[r2SCAN] Re (P63/mmc), Y on Re's site (remark: not checked against measurements; may not be converged with the cell's size): solution energy (against bulk Y) = 2.89 eV
[r²SCAN+rVV10//rev-vdW-DF2] dissociation of adsorbed H2 into 2 adsorbed H on Al/Co-terminated CoAl(110) precovered with CH3 at 7.7 per nm², in-plane cell area 0.91 nm² (remark: not checked against measurements; it may split as it lands; the slab's lower magnetic state isn't used): reaction energy (each species adsorbed separately) = -1.18 eV
[LAK on r²SCAN geometries] am-In2O3, In atom (bonded to 5 O at 2.03 to 2.46 Å), sample 7, generated by quenching, no defect introduced (remark: such values missed their lab check, which had only other elements; a learned potential made the glass): quadrupole coupling C_Q of ¹¹⁵In = 272 MHz
[HISS] As dangling bond backed by one each of As, Ga and In, with a SH group added, near the interface of Al2O3 on As-terminated In0.5Ga0.5As(001), 0.9 Å into the In0.5Ga0.5As from its upper (001) interface with Al2O3, arsenic-terminated (interface 1) (remark: one site in one model; a metastable level in HSE06; a lower structure may be missing; the passivant doesn't stay bonded at the defect; the defect moves or rebonds away from this site; the same calculation in HSE06 missed its lab check): transition level above valence band of In0.5Ga0.5As (-1/-2) = 0.74 eV
[r2SCAN] monoclinic HfO2 (P21/c), Ba on Hf's site next to a vacancy of O, on the O site with 3 Hf neighbours at a mean 2.08 Å, net spin 0 μB at charge +2 and 1 μB at charge +1 (remark: one charge is never the lowest (negative U); one vibration describes it poorly; from an extrapolated curve; such values missed their lab check): Huang Rhys factor (charge +2, from the geometry of charge +1) = 65, Huang Rhys factor (charge +1, from the geometry of charge +2) = 150
[DD-PBE0 on HSE06 geometries] c-silicon, Se_{Si}–Al_{Si}, charge 0, spin 1/2, about C3v symmetry, nucleus: Si with 3 Si at 2.34 Å and 1 Se at 2.50 Å, with the most spin, mean of 3 alike (remark: probably depends on the cell's size): net spin on the atom (in its Voronoi cell) = 0.112 electrons
[PBE0-D3(BJ)//ωB97X-D3(BJ)] Pt(CH2CHCH2)Cl···Si(CH2CHCH2)(CH3)3 product complex formed by gas-phase ligand exchange between Pt(CH2CHCH2)2 and SiCl(CH3)3, spin-zero state (remark: not checked against measurements): enthalpy at 298 K relative to the separated reactants = -14.7 kJ/mol
[r²SCAN on HSE06 geometries] α-quartz silica (P3_221), K_{i}–Al_{Si}, charge +1, spin 1/2, about C1 symmetry, nucleus: O with 1 Si at 1.63 Å, 1 Al at 1.75 Å and 1 K at 2.87 Å, 2.37 Å from the atom with the most spin (remark: HSE06, which gave the structure, may spread the hole too far; in a test radical the isotropic part was over 25% off the all-electron value): isotropic ¹⁷O hyperfine coupling a = -47.3 MHz, axial ¹⁷O hyperfine coupling b (A∥ = a + 2b) = -55.6 MHz
[RPBE//rev-vdW-DF2] the reaction CH3CO* → CH3* + CO* on Ir(100): activation barrier from the adsorbed reactant = 1.35 eV
[rev-vdW-DF2 on r²SCAN+rVV10 geometries] borophosphosilicate glass with three B and two P to 14 Si (modelled as Si28B6P4O75), reaction B-O + CH3OH → B-OCH3 + H-O of one molecule with one B-O bond, at one 1.36 Å bond picked as typical, with the attacked B bonded to 3 O, and the leaving O to 1 B and 1 Si at an angle of 139° to the bond (remark: not checked against measurements; the glass is a bond-switching model; other bonds change too): energy of the molecule beside the bond before it reacts (relative to the free gas and the empty glass) = -0.32 eV
[DD-RSH-CAM] beta-silicon carbide, Au_{i} (remark: a lower state may be missing; spin-orbit coupling matters here, and is left out; less sure for a partly filled d or f shell; a charge may not be stable; the guest may have taken a host atom's site; this method missed its lab check): transition level above valence band (+3/+2) = 0.06 eV, transition level below conduction band (+3/+2) = 2.39 eV
[ωB97X-D3(BJ)] gaseous Ti(OMe)4(AsH3), name: (arsine)tetramethoxotitanium: shortest Ti-O distance (center to ligand) = 1.794 Å, longest Ti-O distance (center to ligand) = 1.808 Å, Ti-As distance = 3.446 Å, smallest As-Ti-O angle = 61 degrees, largest As-Ti-O angle = 166 degrees, smallest O-Ti-O angle = 106 degrees
[r²SCAN+rVV10] WSe2 (2H, freestanding monolayer, 2% biaxial compression) with Ta in place of one W atom (remark: depends on the cell's size; not checked against measurements): formation energy when neutral (from bcc Ta and bcc W) = -0.62 eV
[a mean-field microkinetic model on optB88-vdW//rev-vdW-DF2 (worse than guessing on published processes)] thermal ALD of Mo5Si3 on Si-terminated Mo5Si3(110) from Mo((CH3)3CN)2(N(CH3)2)2, then SiH2Cl2, doses: 10 Pa for 2 s then 100 Pa for 10 s, with 5 s purges (remark: this model missed its lab check; growth from the precursor alone may be false; the model has no sink for the precursor's carbon, so any that stays limits growth; some by-products' volatility is assumed; saturation is unsure, as dense layers rebuild the surface; no growth of Mo5Si3, with solid C favoured; that may be false, as this functional puts deposition too far uphill): net Mo growth per cycle (100 °C) = 0.00 atoms/nm², net Si growth per cycle (100 °C) = 0.00 atoms/nm²
[HSE06 + transition-state theory with a kT/h prefactor] SiO2 on strained Si0.75Ge0.25(110), lattice-matched in-plane to Si, Si dangling bond (backed by three Si, a centre of the Pb family) near the interface, 0.7 Å into the Si0.75Ge0.25 from interface 2, total charge 0, reaction: Si-H + HF → Si-F + H2 (remark: one path at one site in one model; an end point may not be fully relaxed; the path dips below its start; not checked against measurements): log10 of the zero-point-corrected forward rate per second (at 125 °C) = -3.6, log10 of the zero-point-corrected forward rate per second (at 400 °C) = 3.4
[LAK with a full core hole on r²SCAN geometries] amorphous In-Zn oxide (In:Zn = 1:2), O atom (of those within 4 Å) whose 1s level changes most at an O vacancy (charge 0) (remark: such values missed their lab check; a learned potential made the glass; some sites may ionize in a larger cell; some sites aren't minima in HSE06; some sites include a lasting rearrangement of the glass): onset of the O K-edge absorption (where the cross-section reaches 0.25 Mb, with 1 eV broadening, calibrated to ZnO's measured peak, mean over the 9 sites where it's bonded to 1 In and 3 Zn) = 531.61 eV, centroid of the O K-edge absorption (over 528 to 548 eV, with 1 eV broadening, calibrated to ZnO's measured peak, mean over 26 sites) = 538.42 eV, centroid of the O K-edge absorption (over 528 to 548 eV, with 1 eV broadening, calibrated to ZnO's measured peak, lowest of 26 sites) = 538.10 eV, centroid of the O K-edge absorption (over 528 to 548 eV, with 1 eV broadening, calibrated to ZnO's measured peak, highest of 26 sites) = 538.77 eV, scatter (1σ) of the centroid of the O K-edge absorption (over 26 sites) = 0.19 eV, centroid of the O K-edge absorption (over 528 to 548 eV, with 1 eV broadening, calibrated to ZnO's measured peak, mean over the 8 sites where it's bonded to 2 In and 2 Zn) = 538.35 eV
[G0W0@ωB97X-D3(BJ)//ωB97X-D3(BJ)] gaseous MoF3Cl2, name: dichlorotrifluoromolybdenum (remark: not checked against measurements): binding energy of occupied level 1 (counted from the highest, with levels of like energy grouped) = 10.1 eV, binding energy of occupied level 2 (counted from the highest, with levels of like energy grouped) = 11.8 eV, binding energy of occupied level 3 (counted from the highest, with levels of like energy grouped) = 12.2 eV, binding energy of occupied level 4 (counted from the highest, with levels of like energy grouped) = 13.1 eV, binding energy of occupied level 5 (counted from the highest, with levels of like energy grouped) = 13.3 eV, binding energy of occupied level 6 (counted from the highest, with levels of like energy grouped) = 13.4 eV
[HSE06-D3(BJ)//r²SCAN+rVV10] hydroxylated rutile SnO2(110), with 4.7 terminal OH and 4.7 bridging OH per nm², reaction O-Ga(NMe2)2* + H2O → O-Ga(NMe2)(OH)* + HNMe2 (co-reactant's ligand exchange; following O-H* + Ga(NMe2)3 → O-Ga(NMe2)2* + HNMe2; the grafted Ga is bonded to one O and one OH of the surface), 1.29 nm² cell (remark: r2SCAN+rVV10 missed its lab check on barriers; a barrierless path may exist; sensitive to the slab's thickness; the reference surface relaxed to a lower form; the starting surface has a lower form; the surface rearranged as it relaxed): reverse barrier (from the adsorbed products) = 0.94 eV
[HSE06] anatase (titanium dioxide), V_{Ti}, net magnetization 1 μB (q = -3), 0 μB (q = -4) (remark: one charge is never the lowest (negative U); such energies were too low in their lab check): vertical emission energy if radiative (electron capture at charge -3) = 0.88 eV
[rev-vdW-DF2] layer of atomic N on the Si/Ti-terminated C54-TiSi2(131) surface, axes a < b < c, 9.5 N atoms/nm² (remark: this method missed its lab check on pure metals; the layer reconstructs the surface, and other reconstructions may be lower): mean adsorption energy per N atom (N taken from gaseous NH3 minus 3/2 H2, negative if exothermic) = -0.29 eV
[LAK on r²SCAN geometries] InGaZnO4 (R3m) with Nb on 6.25% of the In sites (7.7×10²⁰ cm⁻³), crystal with Ga and Zn in separate layers, periodic array of neutral dopants, at the undoped r2SCAN lattice, site symmetry 3m, no spin-orbit coupling (remark: not checked against measurements; another form is close in energy, and other methods may prefer it): mean energy of the lowest majority-spin Nb d level in the conduction band (above the valence band edge) = 2.25 eV, bottom of the lowest majority-spin Nb d level in the conduction band (above the valence band edge) = 2.23 eV, top of the lowest majority-spin Nb d level in the conduction band (above the valence band edge) = 2.29 eV, filling of the lowest majority-spin Nb d level in the conduction band = 100 %, share on Nb of the lowest majority-spin Nb d level in the conduction band = 76 %
[ωB97M-V/SMD//B3LYP-D4 with 12 explicit outer waters and a learned potential's vibrations] aqueous conversion of [Ce(CH3O3S)(H2O)8]²⁺ (tricapped trigonal prismatic, doublet, ligand bound by 1 sulfuryl O) to [Ce(CH3O3S)(H2O)7]²⁺ (dodecahedral, doublet, ligand bound by 1 sulfuryl O), balanced by liquid water; ligand, in any protonation state: methanesulfonate (remark: not checked against measurements; unsure by about 10 kJ/mol): standard Gibbs energy change at 25 °C = 9.0 kJ/mol
[PBEsol on HSE06 geometries] wurtzite ZnO (P63mc), Mo on Zn's site, charge +3, spin 1/2, about Cs symmetry, nucleus: O with 1 Mo at 1.96 Å and 3 Zn at 2.09 to 2.13 Å, 1.96 Å from the atom with the most spin: isotropic ¹⁷O hyperfine coupling a = 0.01 MHz, axial ¹⁷O hyperfine coupling b (A∥ = a + 2b) = -9.38 MHz, quadrupole coupling eQVzz/h of ¹⁷O = 1.21 MHz, net spin on the atom (in its Voronoi cell) = 0.063 electrons
[RPBE//r²SCAN+rVV10] Ge(111) bearing one H per top Ge atom, following adsorption of 4.8 HCl per nm², removal of one surface atom as GeCl4(g), surface area of 1.25 nm² per cell (remark: not checked against measurements; a rebuilt layer, which a real surface needn't reach; an upper bound): removal energy (at the easiest site found, with any ligands taken from the surface) = 2.07 eV
[PBEsol + defect scattering theory] cubic Al2Lu (Fd-3m), V_{Lu}–C_{i} (remark: not checked against measurements; a host atom left its site as it relaxed): residual resistivity in the dilute limit = 58.8 μΩ cm per at.%
[G0W0@ωB97X-D3(BJ)//ωB97X-D3(BJ)] gaseous Sn(dmamp)2, name: bis(1-dimethylamino-2-methyl-2-propoxo)tin (remark: not checked against measurements): binding energy of occupied level 8 (counted from the highest, with levels of like energy grouped) = 12.5 eV, binding energy of occupied level 9 (counted from the highest, with levels of like energy grouped) = 13.2 eV, binding energy of occupied level 10 (counted from the highest, with levels of like energy grouped) = 13.5 eV, binding energy of occupied level 11 (counted from the highest, with levels of like energy grouped) = 13.8 eV, binding energy of occupied level 12 (counted from the highest, with levels of like energy grouped) = 14.2 eV, binding energy of occupied level 13 (counted from the highest, with levels of like energy grouped) = 14.5 eV
[r²SCAN on r²SCAN+rVV10 geometries] Y2Si2O7 in non-crystalline form, reaction Y-O + NH3 → Y-NH2 + H-O of one molecule with one Y-O bond, site: one bond selected for low TS energy, length: 2.39 Å, attacked Y neighbours: 8 O, leaving O neighbours: 1 Si + 2 Y, angles to the bond at O: 92°, 112° (remark: the same calculation in r2SCAN+rVV10 missed its lab check on reaction energies; a learned potential made the glass; other bonds change too; the search is unsure in glasses with a metal): reaction energy (from the free gas and the empty glass, negative if favourable) = 0.35 eV
[r²SCAN+rVV10//rev-vdW-DF2] the reaction Al(CH3CH(CH2)CH3)2* → Al(CH3CH(CH2)CH3)* + CH3CH(CH2)CH3* on Al/Ru-terminated RuAl(110) (remark: this method puts whole depositions too far uphill; the slab's lower magnetic state isn't used): reaction energy (each species adsorbed separately) = -0.42 eV
[PBEsol on HSE06 geometries] C (Fd-3m), As on C's site next to Be on C's site, charge 0, spin 1/2, about C3v symmetry, nucleus: C with 4 C at 1.53 to 1.56 Å, 3.73 Å from the atom with the most spin, mean of 3 alike: isotropic ¹³C hyperfine coupling a = 10.6 MHz, axial ¹³C hyperfine coupling b (A∥ = a + 2b) = 3.66 MHz, net spin on the atom (in its Voronoi cell) = 0.029 electrons
[r2SCAN] amorphous mixed oxide of indium, gallium and zinc in the atomic proportions 10:1:1, O atom (bonded to 4 In; 3.08 Å from the defect) at interstitial H (charge +1; as a hydroxyl; nearest metals In at 2.4 Å, In at 2.6 Å, In at 2.7 Å, In at 2.8 Å and In at 3.1 Å) (remark: not checked against measurements; a learned potential made the glass; without the cell's charged background, about 0.2 eV higher per unit of positive charge; with the core hole its sign may differ): initial-state O 1s binding-energy shift (relative to its element's mean in the defect-free film) = 0.34 eV, initial-state O 1s binding-energy shift (relative to the same atom without the defect) = 0.13 eV
[RPBE//rev-vdW-DF2] the reaction Al(CH3)2ClF* → Al(CH3)2Cl* + F* on Al-terminated D023-ZrAl3(110): activation barrier from the adsorbed reactant = 1.12 eV
[r2SCAN] amorphous ternary oxide containing indium and gallium in a mole ratio of 1 to 1, In atom (bonded to 6 O; 3.83 Å from the defect) at an O vacancy holding one H (charge +1; as H on metal; the missing O was bonded to 1 In and 2 Ga; nearest metals Ga at 1.6 Å, In at 2.2 Å, Ga at 2.8 Å, In at 3.4 Å and Ga at 3.6 Å) (remark: such values missed their lab check, which had only other elements; a learned potential made the glass; includes a lasting rearrangement of the glass): quadrupole coupling C_Q of ¹¹⁵In = 350 MHz, field-gradient asymmetry η = 0.40